{"compound": "Y2S2Se", "space_group": "Immm", "system": "+4.5% shear strain between [010] and [100]", "method": "GGA-PBEsol", "lowest optical phonon frequency at Γ (imaginary shown as negative) [cm^-1]": 57.46}
{"compound": "CInTi2", "space_group": "P63/mmc", "method": "HSE06", "lowest optical phonon frequency at Γ (imaginary shown as negative) [cm^-1]": 68.48}
{"compound": "Li3O4U", "space_group": "I4/mmm", "system": "+1% uniaxial deformation along [100]", "method": "r²SCAN", "remark": "doubtful", "lowest optical phonon frequency at Γ (imaginary shown as negative) [cm^-1]": 149.7}
{"compound": "hexagonal B2Hf", "system": "+1.5% uniaxial deformation along [11-20]", "method": "PET-OMAD-S (machine-learned potential)", "lowest optical phonon frequency at Γ (imaginary shown as negative) [cm^-1]": 409.2}